Relaxed structures from a DFT study of Nb on Ge's site in Ge4Se3S (P-1)

They can include metastable forms and reference structures, such as a clean host or a free molecule. Learned potentials proposed many of the starting structures, and made any amorphous part.

A periodic cell (Ge71NbS18Se54, charge +2, atomic moments summing to 0.7 μB), relaxed in r2SCAN+rVV10:
144
Lattice="7.2487 8.5952 -10.8559 7.1351 8.7137 10.8612 10.3895 -8.62 10.8881" pbc="T T T"
S 5.469 6.368 -7.03
Ge 7.823 6.733 -6.626
Ge 10.359 9.856 -6.515
Ge 10.067 7.576 -4.183
Ge 7.559 4.602 -4.123
Se 10.082 5.036 -3.851
S 12.435 7.979 -3.811
Se 9.452 7.993 -1.723
Se 11.856 10.876 -1.722
Se 4.71 2.162 -1.619
Se 10.589 2.182 -1.63
Se 7.099 5.127 -1.649
Se 12.984 5.098 -1.621
Ge 6.953 7.668 -1.545
Ge 9.333 10.524 -1.456
Ge 11.757 13.408 -1.458
Ge 2.187 1.822 -1.402
Ge 8.072 1.821 -1.412
Ge 13.923 1.867 -1.427
Ge 12.868 7.644 -1.439
Ge 4.598 4.704 -1.346
Ge 10.473 4.72 -1.342
Ge 14.257 4.02 1.257
Ge 10.839 6.852 1.335
Ge 6 1.086 1.399
Ge 11.963 1.083 1.368
Ge 8.448 3.945 1.41
Ge 16.718 6.807 1.38
Ge 13.281 9.725 1.412
Ge 15.632 12.667 1.367
Ge 17.835 1.056 1.532
Se 11.772 3.612 1.616
Se 8.332 6.488 1.597
Se 14.189 6.534 1.589
Se 10.753 9.387 1.607
Se 13.122 12.273 1.612
Se 9.492 0.679 1.713
Se 5.924 3.622 1.674
Se 16.661 9.338 1.679
Se 15.543 15.207 1.749
Se 3.512 0.718 1.797
Se 15.353 0.684 1.759
Se 17.719 3.563 1.806
S 14.671 3.671 3.678
S 4.164 -2.229 3.835
S 10.058 -2.229 3.819
S 8.906 3.601 3.784
Se 11.237 6.521 3.842
S 7.841 9.354 3.77
S 13.703 9.361 3.789
Se 10.156 12.263 3.829
Se 6.489 0.73 3.886
Se 12.467 0.718 3.92
S 3.046 3.643 3.855
Se 17.123 6.431 3.924
Se 16.053 12.276 3.861
Ge 6.549 -1.842 4.143
Se 18.16 0.74 4.094
Ge 14.873 1.339 4.097
Ge 11.283 3.983 4.118
Ge 7.913 6.934 4.095
Ge 13.754 6.937 4.1
Ge 10.223 9.712 4.102
Ge 12.678 12.638 4.114
Ge 12.449 -1.91 4.153
Ge 8.981 1.197 4.185
Ge 16.99 3.936 4.169
Ge 5.443 4.014 4.163
Ge 16.079 9.733 4.155
Nb 16.681 1.755 6.314
Ge 11.142 1.658 6.55
Ge 6.184 -3.963 6.736
Ge 14.378 -1.101 6.723
Ge 8.665 -1.03 6.702
Ge 5.145 1.808 6.679
Ge 7.588 4.799 6.736
Ge 13.528 4.784 6.71
Ge 19.337 4.859 6.726
Ge 15.819 7.627 6.738
Ge 12.371 10.526 6.748
Ge 18.256 10.562 6.74
Ge 12.036 -4.027 6.797
Ge 9.906 7.598 6.768
Se 13.841 2.208 6.936
Se 19.229 2.295 6.909
Se 8.707 -3.572 7.006
Se 14.556 -3.617 7.042
S 11.073 -0.704 7.035
S 16.74 -0.565 6.951
Se 7.656 2.236 7.004
S 9.97 5.17 7.037
S 15.891 5.165 7.02
Se 12.438 7.981 7.005
Se 18.331 8.015 7.032
S 21.715 5.183 7.071
S 14.758 10.903 7.079
S 20.64 10.929 7.07
Se 16.536 2.202 8.935
Se 10.681 2.205 9.064
Se 8.162 -0.667 9.192
Se 14 -0.696 9.218
Se 7.043 5.121 9.22
Se 12.972 5.078 9.185
Se 18.823 5.131 9.222
Se 15.372 7.987 9.242
Se 9.203 -6.423 9.268
Se 11.605 -3.533 9.279
Se 9.484 8 9.272
Se 21.222 8.043 9.286
Ge 11.464 -0.982 9.44
Ge 10.449 4.727 9.377
Ge 16.324 4.726 9.395
Ge 9.097 -3.888 9.507
Ge 14.058 1.835 9.498
Ge 8.167 1.858 9.466
Ge 12.86 7.616 9.498
Ge 6.968 7.652 9.511
Ge 18.713 7.671 9.538
Ge 15.365 -1.767 12.221
Ge 14.284 4.01 12.218
Ge 20.156 3.982 12.21
Ge 11.937 1.083 12.306
Ge 17.813 1.08 12.293
Ge 16.741 6.852 12.324
Ge 13.014 -4.696 12.372
Ge 22.611 6.818 12.358
Ge 10.827 6.917 12.358
Se 12.853 -2.154 12.506
Se 15.277 0.777 12.471
Se 11.771 3.625 12.472
Se 17.645 3.619 12.46
Se 20.082 6.53 12.526
Se 14.209 6.55 12.517
Se 15.77 -2.068 14.723
S 12.363 0.718 14.671
Se 14.68 3.669 14.715
Ge 12.453 -1.711 14.999
Ge 14.749 1.115 14.978
Ge 17.217 4.046 14.971
Ge 11.35 4.053 14.967
Ge 14.425 -0.984 17.648
Ge 16.886 1.929 17.644
Se 16.95 -0.616 17.906
S 19.266 2.28 17.98

A periodic cell (Ge31NbS8Se24, charge +2, atomic moments summing to 0.7 μB), relaxed in r2SCAN+rVV10 with forces of up to 0.23 eV/Å left:
64
Lattice="-11.7588 0.0165 -0.0215 3.5389 -2.9523 -10.8487 -3.7098 -11.5476 0.0072" pbc="T T T"
Ge -3.588 -10.483 -9.636
Ge -5.95 -13.404 -9.48
Ge -1.106 -7.722 -9.492
Ge -6.985 -7.582 -9.508
Ge -11.744 -13.453 -9.364
Ge -9.333 -10.569 -9.387
Ge -4.534 -4.731 -9.353
Se -3.625 -7.972 -9.277
Ge 1.367 -4.871 -9.344
Se -6.067 -10.881 -9.22
Se -9.488 -8.023 -9.216
Se -1.144 -5.206 -9.157
Se -2.471 -13.846 -9.102
Se -0.122 -10.963 -9.093
Se -7.057 -5.055 -9.116
Se -8.408 -13.763 -9.008
S -3.165 -10.843 -7.204
S -8.922 -10.813 -7.002
Se -6.545 -7.944 -7.004
S -10.006 -5.189 -7.006
S -4.053 -5.144 -7.013
Se -0.671 -8.121 -6.917
Se -1.66 -2.231 -6.933
Ge -2.961 -13.159 -6.752
Se -7.717 -2.154 -6.8
Ge -0.851 -10.597 -6.737
Ge -6.515 -10.469 -6.694
Ge -9.867 -7.637 -6.696
Ge -4.017 -7.574 -6.745
Ge -1.66 -4.811 -6.665
Ge -7.665 -4.777 -6.574
Ge -8.885 -13.17 -6.46
Nb -12.89 -12.548 -4.54
Ge -1.913 -7.113 -4.258
Ge -2.983 -1.322 -4.272
Ge -7.891 -6.909 -4.164
Ge -5.42 -4.013 -4.192
Ge -4.262 -9.842 -4.126
Ge -10.224 -9.589 -4.105
Ge 0.291 -4.014 -4.113
Se -10.316 -12.144 -3.961
Se -5.383 -6.538 -3.856
S -9.11 -3.424 -3.943
Se -4.045 -12.373 -3.824
S -1.842 -9.641 -3.815
S -7.832 -9.318 -3.826
Se -11.24 -6.524 -3.836
S -3.027 -3.687 -3.817
Se -9.309 -0.785 -1.85
Se -3.511 -0.74 -1.781
Se -4.838 -9.444 -1.657
Se -2.432 -6.617 -1.711
Se -8.374 -6.375 -1.686
Se -6.008 -3.544 -1.731
Se -10.721 -9.352 -1.595
Se -11.845 -3.657 -1.608
Ge -7.366 -9.765 -1.484
Ge -8.529 -3.823 -1.532
Ge -6.039 -1.046 -1.453
Ge -13.203 -9.815 -1.399
Ge -4.926 -6.912 -1.378
Ge -2.599 -4.071 -1.419
Ge -10.86 -6.807 -1.313
Ge -0.036 -1.157 -1.256

A periodic cell (Ge31NbS8Se24, charge +3), relaxed in HSE06:
64
Lattice="-11.7588 0.0165 -0.0215 3.5389 -2.9523 -10.8487 -3.7098 -11.5476 0.0072" pbc="T T T"
Ge -3.578 -10.48 -9.601
Ge -1.096 -7.717 -9.482
Ge -6.98 -7.583 -9.506
Ge -11.707 -13.398 -9.383
Ge -5.94 -13.369 -9.441
Ge -9.335 -10.554 -9.376
Ge 1.391 -4.861 -9.375
Ge -4.492 -4.701 -9.305
Se -6.064 -10.853 -9.191
Se -9.475 -8.01 -9.204
Se -3.621 -7.968 -9.25
Se -1.128 -5.181 -9.194
Se -7.027 -5.035 -9.164
Se -2.412 -13.835 -9.108
Se -0.113 -10.92 -9.057
Se -8.369 -13.753 -8.873
S -3.14 -10.836 -7.185
S -8.931 -10.782 -6.987
Se -6.562 -7.907 -7.007
S -9.981 -5.19 -7.047
S -3.998 -5.164 -6.989
Se -0.692 -8.061 -6.941
Se -1.565 -2.243 -6.925
Ge -2.894 -13.134 -6.8
Se -7.7 -2.177 -6.787
Ge -0.829 -10.546 -6.697
Ge -6.533 -10.429 -6.685
Ge -9.896 -7.609 -6.703
Ge -4.014 -7.58 -6.723
Ge -7.628 -4.806 -6.691
Ge -1.593 -4.846 -6.716
Ge -8.917 -13.098 -6.377
Nb -9.155 -1.294 -4.546
Ge -2.901 -1.348 -4.415
Ge -5.33 -4.096 -4.313
Ge -7.901 -6.929 -4.179
Ge -4.258 -9.748 -4.093
Ge -10.278 -9.545 -4.118
Ge -2.071 -6.925 -4.092
Ge 0.121 -4.038 -4.085
Se -10.429 -12.152 -4.021
S -9.135 -3.487 -3.954
Se -3.811 -12.331 -3.932
Se -5.379 -6.593 -3.876
S -7.894 -9.313 -3.831
S -1.929 -9.313 -3.759
Se -11.325 -6.495 -3.805
S -2.969 -3.683 -3.836
Se -9.258 -0.74 -1.973
Se -3.518 -0.744 -1.921
Se -5.989 -3.573 -1.838
Se -8.372 -6.407 -1.674
Se -4.871 -9.434 -1.632
Se -10.742 -9.339 -1.614
Se -2.49 -6.496 -1.59
Se -11.834 -3.604 -1.608
Ge -13.222 -9.763 -1.451
Ge -7.391 -9.791 -1.499
Ge -8.45 -3.899 -1.5
Ge -6.02 -1.074 -1.513
Ge -4.99 -6.882 -1.366
Ge -2.62 -3.944 -1.394
Ge 0.028 -1.095 -1.375
Ge -10.863 -6.796 -1.297

A periodic cell (Ge31NbS8Se24, charge +2, net moment 1 μB), relaxed in HSE06:
64
Lattice="-11.7588 0.0165 -0.0215 3.5389 -2.9523 -10.8487 -3.7098 -11.5476 0.0072" pbc="T T T"
Ge -3.58 -10.477 -9.594
Ge -5.946 -13.369 -9.469
Ge -1.104 -7.709 -9.491
Ge -6.983 -7.582 -9.513
Ge -11.731 -13.403 -9.372
Ge -9.332 -10.556 -9.379
Ge 1.381 -4.852 -9.384
Ge -4.502 -4.711 -9.343
Se -6.069 -10.851 -9.201
Se -9.478 -8.013 -9.216
Se -3.625 -7.97 -9.247
Se -1.132 -5.178 -9.194
Se -7.035 -5.037 -9.163
Se -2.435 -13.829 -9.093
Se -0.114 -10.922 -9.058
Se -8.389 -13.753 -8.983
S -3.142 -10.837 -7.182
S -9.986 -5.199 -7.054
S -8.916 -10.803 -6.998
Se -6.563 -7.908 -7.009
S -4.016 -5.143 -7.013
Se -0.691 -8.069 -6.945
Se -1.606 -2.224 -6.931
Ge -2.923 -13.147 -6.768
Se -7.704 -2.168 -6.79
Ge -0.827 -10.55 -6.698
Ge -6.525 -10.436 -6.689
Ge -9.892 -7.62 -6.708
Ge -4.021 -7.552 -6.72
Ge -7.638 -4.8 -6.674
Ge -1.614 -4.819 -6.704
Ge -8.878 -13.149 -6.437
Nb -12.867 -12.76 -4.584
Ge -2.903 -1.313 -4.331
Ge -7.914 -6.941 -4.157
Ge -5.371 -4.04 -4.211
Ge -4.284 -9.752 -4.096
Ge -10.267 -9.659 -4.134
Ge -2.047 -6.926 -4.105
Ge 0.287 -4.027 -4.116
Se -10.316 -12.223 -4
Se -3.925 -12.322 -3.902
Se -5.388 -6.564 -3.864
S -9.096 -3.5 -3.928
S -7.88 -9.331 -3.828
S -1.944 -9.331 -3.772
Se -11.302 -6.513 -3.824
S -2.987 -3.662 -3.826
Se -9.284 -0.713 -1.993
Se -3.476 -0.742 -1.836
Se -8.376 -6.406 -1.67
Se -5.959 -3.594 -1.748
Se -10.749 -9.353 -1.628
Se -4.875 -9.416 -1.632
Se -2.485 -6.498 -1.608
Se -11.829 -3.601 -1.635
Ge -13.229 -9.766 -1.451
Ge -7.389 -9.78 -1.493
Ge -8.469 -3.871 -1.524
Ge -5.996 -1.081 -1.498
Ge -4.985 -6.872 -1.363
Ge -2.602 -3.94 -1.411
Ge 0.014 -1.1 -1.355
Ge -10.866 -6.812 -1.323

A periodic cell (Ge31NbS8Se24, charge +1, net moment 2 μB), relaxed in HSE06 with forces of up to 0.11 eV/Å left:
64
Lattice="-11.7588 0.0165 -0.0215 3.5389 -2.9523 -10.8487 -3.7098 -11.5476 0.0072" pbc="T T T"
Ge -3.571 -10.479 -9.593
Ge -5.928 -13.39 -9.486
Ge -1.101 -7.702 -9.493
Ge -6.981 -7.592 -9.519
Ge -11.725 -13.402 -9.382
Ge -9.346 -10.561 -9.383
Ge 1.391 -4.847 -9.378
Ge -4.507 -4.735 -9.373
Se -6.061 -10.872 -9.221
Se -9.48 -8.017 -9.203
Se -3.62 -7.971 -9.244
Se -1.123 -5.173 -9.195
Se -7.03 -5.058 -9.159
Se -2.436 -13.821 -9.113
Se -8.381 -13.77 -9.039
Se -0.119 -10.922 -9.027
S -3.16 -10.834 -7.192
S -8.892 -10.83 -7.015
Se -6.553 -7.943 -7.015
S -9.981 -5.188 -7.042
S -4.013 -5.144 -7.035
Se -0.703 -8.053 -6.95
Se -1.626 -2.226 -6.946
Ge -2.935 -13.157 -6.781
Se -7.688 -2.209 -6.816
Ge -6.498 -10.468 -6.707
Ge -0.847 -10.536 -6.65
Ge -9.909 -7.607 -6.699
Ge -4.02 -7.551 -6.721
Ge -1.618 -4.816 -6.702
Ge -7.622 -4.814 -6.637
Ge -8.851 -13.19 -6.495
Nb -12.829 -12.78 -4.642
Ge -2.92 -1.27 -4.282
Ge -5.41 -3.989 -4.158
Ge -10.249 -9.692 -4.146
Ge -4.307 -9.72 -4.081
Ge -7.925 -6.939 -4.14
Ge -2.064 -6.895 -4.082
Ge 0.402 -4.019 -4.117
Se -10.251 -12.243 -4.016
Se -3.984 -12.281 -3.898
Se -5.403 -6.523 -3.853
S -9.011 -3.614 -3.905
S -7.862 -9.338 -3.829
S -1.976 -9.284 -3.754
Se -11.307 -6.523 -3.828
S -3.016 -3.629 -3.804
Se -9.291 -0.708 -2.016
Se -3.483 -0.71 -1.807
Se -8.379 -6.416 -1.659
Se -5.976 -3.584 -1.705
Se -10.762 -9.384 -1.644
Se -4.896 -9.396 -1.616
Se -2.498 -6.451 -1.593
Se -11.823 -3.603 -1.642
Ge -7.41 -9.747 -1.48
Ge -8.525 -3.866 -1.523
Ge -6.02 -1.066 -1.511
Ge -13.247 -9.793 -1.448
Ge -4.995 -6.854 -1.357
Ge -2.6 -3.902 -1.408
Ge 0.035 -1.101 -1.37
Ge -10.863 -6.848 -1.338

A periodic cell (Ge31NbS8Se24, net moment 3 μB), relaxed in HSE06:
64
Lattice="-11.7588 0.0165 -0.0215 3.5389 -2.9523 -10.8487 -3.7098 -11.5476 0.0072" pbc="T T T"
Ge -11.75 -13.425 -9.477
Ge -5.844 -13.426 -9.482
Ge -3.529 -10.501 -9.537
Ge -1.079 -7.719 -9.451
Ge -6.966 -7.638 -9.536
Ge -9.339 -10.585 -9.395
Ge -4.479 -4.789 -9.397
Ge 1.399 -4.834 -9.368
Se -6.021 -10.899 -9.221
Se -9.468 -8.047 -9.206
Se -3.601 -7.987 -9.211
Se -7.009 -5.11 -9.198
Se -8.333 -13.805 -9.148
Se -2.445 -13.83 -9.054
Se -1.112 -5.191 -9.146
Se -0.106 -10.954 -9.029
S -3.143 -10.847 -7.145
S -8.86 -10.904 -7.044
Se -6.545 -7.972 -7.03
S -9.933 -5.217 -7.043
S -4.036 -5.138 -7.039
Se -7.543 -2.292 -6.967
Se -1.654 -2.211 -6.952
Se -0.67 -8.115 -6.92
Ge -2.921 -13.179 -6.665
Ge -6.483 -10.505 -6.716
Ge -9.878 -7.635 -6.692
Ge -4.023 -7.547 -6.701
Ge -7.55 -4.866 -6.685
Ge -1.645 -4.775 -6.669
Ge -8.728 -13.3 -6.635
Ge -0.824 -10.616 -6.635
Nb -12.521 -12.835 -4.837
Ge -11.275 -3.984 -4.183
Ge -6.878 -12.641 -4.085
Ge -10.198 -9.742 -4.144
Ge -7.916 -6.912 -4.121
Ge -2.084 -6.878 -4.087
Ge -5.446 -3.919 -4.098
Se -10.098 -12.26 -3.954
Ge -4.442 -9.669 -4.047
S -8.912 -3.658 -3.953
Se -4.378 -12.212 -3.836
S -7.828 -9.312 -3.779
S -2.06 -9.26 -3.779
Se -11.312 -6.518 -3.847
Se -5.403 -6.473 -3.828
S -3.076 -3.516 -3.759
Se -9.408 -0.698 -2.213
Se -10.77 -9.388 -1.675
Se -11.82 -3.567 -1.704
Se -4.916 -9.319 -1.566
Se -8.386 -6.421 -1.645
Se -2.504 -6.413 -1.601
Ge -8.544 -3.853 -1.567
Se -6.005 -3.548 -1.65
Se -3.601 -0.65 -1.617
Ge -13.279 -9.832 -1.519
Ge -7.44 -9.666 -1.414
Ge -10.875 -6.854 -1.363
Ge -2.588 -3.871 -1.412
Ge -0.026 -1.05 -1.428
Ge -6.132 -1.014 -1.439
Ge -5.006 -6.785 -1.334

A periodic cell (Ge31NbS8Se24, charge -2, net moment 1 μB), relaxed in HSE06 with forces of up to 0.14 eV/Å left:
64
Lattice="-11.7588 0.0165 -0.0215 3.5389 -2.9523 -10.8487 -3.7098 -11.5476 0.0072" pbc="T T T"
Ge -3.476 -10.519 -9.464
Ge -6.978 -7.685 -9.498
Ge -5.802 -13.481 -9.416
Ge -11.719 -13.419 -9.422
Ge -9.392 -10.622 -9.359
Ge -1.047 -7.641 -9.39
Ge -4.48 -4.823 -9.41
Ge 1.368 -4.703 -9.359
Se -8.339 -13.836 -9.223
Se -5.988 -10.918 -9.24
Se -9.475 -8.075 -9.189
Se -3.586 -7.977 -9.234
Se -7.012 -5.149 -9.211
Se -1.148 -5.086 -9.188
Se -2.398 -13.741 -8.925
Se -0.118 -10.991 -8.914
S -3.195 -10.778 -7.073
S -9.939 -5.16 -7.052
S -4.083 -5.152 -7.053
S -8.796 -10.979 -7.041
Se -6.523 -8.027 -7.014
Se -1.754 -2.208 -6.95
Se -0.693 -7.997 -6.933
Se -7.428 -2.364 -6.914
Ge -6.43 -10.574 -6.746
Ge -9.985 -7.572 -6.699
Ge -3.999 -7.563 -6.738
Ge -7.531 -4.899 -6.707
Ge -1.679 -4.709 -6.703
Ge -4.872 -1.853 -6.722
Ge -2.643 -13.03 -6.446
Ge -0.932 -10.878 -6.417
Nb -8.723 -1.347 -4.869
Ge -10.199 -9.771 -4.184
Ge -11.27 -3.962 -4.246
Ge -6.932 -12.612 -4.07
Ge -7.926 -6.921 -4.134
Ge -2.107 -6.857 -4.095
Ge -5.469 -3.894 -4.091
Ge -4.476 -9.652 -4.046
S -8.907 -3.701 -3.987
Se -10.06 -12.27 -3.918
Se -11.339 -6.52 -3.854
Se -4.444 -12.183 -3.808
S -7.818 -9.31 -3.763
S -2.089 -9.232 -3.773
Se -5.423 -6.449 -3.804
S -3.102 -3.487 -3.74
Se -9.399 -0.718 -2.272
Se -10.786 -9.397 -1.71
Se -8.415 -6.417 -1.653
Se -11.836 -3.542 -1.74
Se -4.928 -9.305 -1.56
Se -2.524 -6.39 -1.588
Ge -8.579 -3.855 -1.593
Se -6.041 -3.541 -1.644
Se -3.624 -0.619 -1.588
Ge -13.295 -9.852 -1.535
Ge -7.454 -9.632 -1.392
Ge -10.906 -6.865 -1.376
Ge -2.595 -3.845 -1.394
Ge -6.152 -0.992 -1.393
Ge -0.027 -1.027 -1.435
Ge -5.022 -6.775 -1.306

A periodic cell (Ge31NbS8Se24, charge -3), relaxed in HSE06 with forces of up to 0.19 eV/Å left:
64
Lattice="-11.7588 0.0165 -0.0215 3.5389 -2.9523 -10.8487 -3.7098 -11.5476 0.0072" pbc="T T T"
Ge -6.96 -7.727 -9.491
Ge -5.811 -13.506 -9.431
Ge -11.692 -13.448 -9.352
Ge -3.458 -10.558 -9.417
Ge -1.036 -7.634 -9.378
Ge -4.468 -4.839 -9.415
Ge 1.373 -4.679 -9.35
Se -5.992 -10.937 -9.268
Ge -9.387 -10.624 -9.34
Se -8.357 -13.85 -9.23
Se -9.466 -8.069 -9.178
Se -3.578 -7.992 -9.237
Se -7.001 -5.188 -9.217
Se -1.146 -5.075 -9.205
Se -2.391 -13.728 -8.897
Se -0.103 -11.015 -8.853
S -3.193 -10.775 -7.062
S -4.071 -5.179 -7.064
S -9.923 -5.142 -7.052
S -8.793 -10.996 -7.038
Se -6.5 -8.077 -7.014
Se -1.772 -2.225 -6.971
Se -0.694 -7.95 -6.933
Ge -6.403 -10.632 -6.777
Se -7.446 -2.383 -6.846
Ge -3.98 -7.598 -6.749
Ge -10.001 -7.547 -6.697
Ge -7.505 -4.925 -6.725
Ge -1.667 -4.719 -6.718
Ge -4.875 -1.867 -6.727
Ge -2.613 -13.041 -6.412
Ge -12.624 -10.947 -6.369
Nb -8.709 -1.357 -4.833
Ge -11.224 -3.929 -4.28
Ge -10.225 -9.778 -4.217
Ge -7.935 -6.891 -4.18
Ge -6.956 -12.595 -4.098
Ge -2.118 -6.833 -4.086
Ge -5.492 -3.868 -4.081
Ge -4.493 -9.629 -4.042
S -8.863 -3.736 -3.998
Se -10.053 -12.269 -3.933
Se -11.352 -6.511 -3.857
Se -4.466 -12.158 -3.806
S -7.832 -9.287 -3.78
S -2.117 -9.199 -3.752
Se -5.433 -6.428 -3.814
S -3.118 -3.469 -3.739
Se -9.408 -0.713 -2.308
Se -11.83 -3.522 -1.764
Se -10.805 -9.395 -1.731
Se -8.428 -6.417 -1.665
Se -4.958 -9.279 -1.56
Se -2.545 -6.357 -1.584
Ge -8.59 -3.865 -1.598
Se -6.047 -3.521 -1.63
Se -3.637 -0.599 -1.601
Ge -13.309 -9.853 -1.533
Ge -7.483 -9.612 -1.412
Ge -10.912 -6.862 -1.383
Ge -2.59 -3.813 -1.402
Ge -6.16 -0.959 -1.396
Ge -0.029 -1.013 -1.438
Ge -5.049 -6.747 -1.317

A periodic cell (Ge31NbS8Se24, charge -1), relaxed in HSE06:
64
Lattice="-11.7588 0.0165 -0.0215 3.5389 -2.9523 -10.8487 -3.7098 -11.5476 0.0072" pbc="T T T"
Ge -11.765 -13.435 -9.491
Ge -3.498 -10.494 -9.475
Ge -6.971 -7.646 -9.53
Ge -5.783 -13.443 -9.418
Ge -9.359 -10.605 -9.386
Ge -1.065 -7.663 -9.429
Ge -4.472 -4.789 -9.399
Ge 1.372 -4.74 -9.378
Se -8.306 -13.802 -9.2
Se -6.002 -10.889 -9.224
Se -9.466 -8.062 -9.227
Se -3.596 -7.958 -9.235
Se -7.017 -5.106 -9.222
Se -1.141 -5.122 -9.163
Se -0.12 -10.968 -9.004
Se -2.409 -13.783 -8.931
S -3.178 -10.789 -7.089
S -9.926 -5.212 -7.065
S -8.828 -10.938 -7.049
Se -6.543 -7.954 -7.031
S -4.072 -5.12 -7.043
Se -7.424 -2.253 -6.974
Se -0.67 -8.087 -6.942
Se -1.665 -2.183 -6.939
Ge -8.59 -13.352 -6.696
Ge -6.467 -10.509 -6.735
Ge -9.919 -7.631 -6.717
Ge -4.012 -7.528 -6.73
Ge -7.543 -4.844 -6.723
Ge -1.668 -4.693 -6.686
Ge -0.875 -10.744 -6.592
Ge -2.668 -13.076 -6.431
Nb -8.752 -1.404 -4.893
Ge -11.261 -3.978 -4.306
Ge -10.195 -9.795 -4.173
Ge -6.958 -12.618 -4.074
Ge -4.483 -9.664 -4.067
Ge -7.918 -6.943 -4.124
Ge -2.069 -6.899 -4.139
Ge -5.46 -3.916 -4.11
S -8.914 -3.668 -3.998
Se -10.093 -12.301 -3.922
Se -11.31 -6.546 -3.875
Se -4.476 -12.182 -3.828
S -7.822 -9.331 -3.772
S -2.073 -9.283 -3.824
Se -5.41 -6.472 -3.821
S -3.1 -3.499 -3.775
Se -9.416 -0.73 -2.317
Se -11.814 -3.558 -1.793
Se -10.772 -9.406 -1.705
Se -8.4 -6.435 -1.655
Se -6.004 -3.557 -1.651
Ge -13.282 -9.868 -1.58
Se -4.913 -9.317 -1.571
Se -2.5 -6.422 -1.634
Ge -8.519 -3.876 -1.589
Se -3.64 -0.641 -1.59
Ge -0.044 -1.045 -1.47
Ge -7.443 -9.656 -1.397
Ge -10.903 -6.869 -1.397
Ge -2.566 -3.874 -1.437
Ge -6.162 -1.009 -1.398
Ge -4.998 -6.785 -1.327

A periodic cell (Ge31NbS8Se24, charge -1, net moment 2 μB), relaxed in HSE06 with forces of up to 0.12 eV/Å left:
64
Lattice="-11.7588 0.0165 -0.0215 3.5389 -2.9523 -10.8487 -3.7098 -11.5476 0.0072" pbc="T T T"
Ge -11.727 -13.426 -9.482
Ge -3.509 -10.493 -9.476
Ge -6.964 -7.662 -9.539
Ge -5.828 -13.448 -9.44
Ge -9.36 -10.597 -9.379
Ge -1.057 -7.668 -9.417
Ge -4.487 -4.806 -9.416
Ge 1.372 -4.758 -9.35
Se -8.35 -13.816 -9.217
Se -6.012 -10.897 -9.235
Se -9.465 -8.057 -9.213
Se -3.593 -7.967 -9.229
Se -7.018 -5.133 -9.228
Se -1.139 -5.123 -9.158
Se -2.423 -13.763 -8.987
Se -0.117 -10.979 -8.971
S -3.189 -10.783 -7.084
S -4.075 -5.122 -7.056
S -8.83 -10.94 -7.049
Se -6.539 -7.994 -7.043
S -9.921 -5.186 -7.045
Se -7.465 -2.317 -6.987
Se -1.729 -2.182 -6.959
Se -0.668 -8.083 -6.937
Ge -8.623 -13.359 -6.708
Ge -6.456 -10.536 -6.735
Ge -9.934 -7.607 -6.708
Ge -4.019 -7.532 -6.729
Ge -7.519 -4.873 -6.715
Ge -1.681 -4.702 -6.681
Ge -2.74 -13.078 -6.575
Ge -0.863 -10.784 -6.557
Nb -8.756 -1.333 -4.887
Ge -11.231 -3.976 -4.27
Ge -10.197 -9.773 -4.188
Ge -6.904 -12.63 -4.09
Ge -4.468 -9.659 -4.051
Ge -7.923 -6.925 -4.133
Ge -2.078 -6.883 -4.131
Ge -5.456 -3.914 -4.102
S -8.884 -3.69 -3.965
Se -10.073 -12.277 -3.944
Se -11.313 -6.539 -3.872
Se -4.409 -12.193 -3.835
S -7.818 -9.321 -3.779
S -2.077 -9.26 -3.798
Se -5.414 -6.467 -3.825
S -3.088 -3.507 -3.769
Se -9.397 -0.705 -2.267
Se -11.815 -3.565 -1.767
Se -10.778 -9.399 -1.713
Se -8.389 -6.433 -1.651
Se -6.009 -3.556 -1.653
Se -4.918 -9.309 -1.557
Se -2.496 -6.403 -1.625
Ge -8.548 -3.871 -1.577
Se -3.601 -0.639 -1.615
Ge -13.285 -9.839 -1.549
Ge -0.019 -1.055 -1.456
Ge -7.448 -9.655 -1.412
Ge -10.887 -6.871 -1.397
Ge -2.575 -3.864 -1.425
Ge -6.134 -1.014 -1.428
Ge -4.997 -6.772 -1.334

A periodic cell (Ge31NbS8Se24, charge +3), relaxed in DD-RSH-CAM:
64
Lattice="-11.7588 0.0165 -0.0215 3.5389 -2.9523 -10.8487 -3.7098 -11.5476 0.0072" pbc="T T T"
Ge -3.575 -10.48 -9.61
Ge -5.943 -13.372 -9.455
Ge -1.096 -7.716 -9.493
Ge -6.982 -7.582 -9.519
Ge -11.707 -13.402 -9.395
Ge -9.33 -10.559 -9.382
Ge 1.392 -4.866 -9.38
Ge -4.489 -4.705 -9.309
Se -6.064 -10.852 -9.19
Se -9.477 -8.012 -9.202
Se -3.624 -7.965 -9.25
Se -1.131 -5.178 -9.196
Se -7.028 -5.032 -9.167
Se -2.417 -13.837 -9.117
Se -0.112 -10.921 -9.06
Se -8.371 -13.755 -8.867
S -3.143 -10.833 -7.188
S -8.931 -10.78 -6.984
Se -6.565 -7.903 -7.01
S -9.982 -5.19 -7.045
S -3.998 -5.164 -6.984
Se -0.695 -8.056 -6.942
Se -1.571 -2.242 -6.93
Ge -2.894 -13.133 -6.799
Se -7.707 -2.177 -6.783
Ge -0.832 -10.546 -6.692
Ge -6.534 -10.428 -6.674
Ge -9.897 -7.608 -6.691
Ge -4.013 -7.58 -6.712
Ge -7.63 -4.805 -6.681
Ge -1.592 -4.845 -6.706
Ge -8.924 -13.095 -6.358
Nb -9.151 -1.293 -4.544
Ge -2.899 -1.347 -4.432
Ge -5.324 -4.095 -4.326
Ge -7.902 -6.931 -4.189
Ge -4.261 -9.75 -4.101
Ge -10.277 -9.546 -4.125
Ge -2.07 -6.926 -4.101
Ge 0.129 -4.036 -4.09
Se -10.426 -12.154 -4.019
Se -3.808 -12.334 -3.932
Se -5.376 -6.595 -3.877
S -9.134 -3.49 -3.949
S -7.893 -9.315 -3.834
S -1.931 -9.314 -3.762
Se -11.322 -6.498 -3.802
S -2.964 -3.683 -3.84
Se -9.254 -0.742 -1.971
Se -3.514 -0.743 -1.923
Se -5.989 -3.573 -1.842
Se -8.369 -6.409 -1.675
Se -4.87 -9.435 -1.629
Se -10.74 -9.342 -1.61
Se -2.487 -6.495 -1.588
Se -11.836 -3.605 -1.602
Ge -7.393 -9.789 -1.494
Ge -8.455 -3.897 -1.498
Ge -6.018 -1.073 -1.503
Ge -13.225 -9.762 -1.447
Ge -4.991 -6.88 -1.356
Ge -2.624 -3.938 -1.389
Ge 0.028 -1.094 -1.363
Ge -10.861 -6.797 -1.285
